First-principles data

compound; case; theory; remark; result
α-cristobalite SiO₂(101) surface with 4.9 single silanol groups per nm²; "C atom (in C6H17HfN2O; bonded to 3 H and N; 3.9 Å above the adsorbate-free surface's top heavy atom) of the adsorbed product of the step O-Hf(NEtMe)3* + H2O → O-Hf(NEtMe)2(OH)* + HNEtMe (earlier: Hf(NEtMe)4 binds at O-H and loses NEtMe as HNEtMe), coverage 0.61 per nm²"; HSE06 ΔSCF on r²SCAN+rVV10 geometries; "its lab check passed, but had no case like this; the product may have lower forms"; C 1s core-electron binding energy (CEBE) from the adsorbate-free substrate's vacuum level on a scale anchored to one measured line 290.64 eV
water-solvated SiH₂(SiH₃)-H; before any attack on the bond shown by the dash; B3LYP-D4/C-PCM; -; Si-H bond distance (bond to the leaving group) 1.487 Å
the gas-phase dissociative electron attachment e⁻ + SiCl3(NiPr2) → SiCl2(NiPr2)⁻ + Cl; -; r²SCAN-D4//ωB97X-D3(BJ); not checked against measurements; 0 K thermochemical limit for the reaction 2.51 eV
wet-etch step in which HF in water breaks the Si-C bond of the SiC or SiCO model cluster Si(OH)₃-C(SiH₃)₃; 3 further explicit waters, etchant at 1 mol/L, associative path; ωB97M-V/SMD//B3LYP-D4; this method missed its lab check; "electronic energy of the entrance-channel complex relative to the separated-reactant asymptote -37.6 kJ/mol; relative electronic energy of TS1 (Si–F bond forming, separated reactants = 0) -1.4 kJ/mol; ΔEel (separated reactants → INT1 adduct) -23.3 kJ/mol; INT2 electronic energy relative to infinitely separated reactants (bond broken, new substituent on the central atom) 50.8 kJ/mol; electronic energy change from the separate reactants to transition state 3 (3 hydrogen transfers) 57.1 kJ/mol; electronic energy of the post-reaction complex with respect to the separated reactants -127.1 kJ/mol"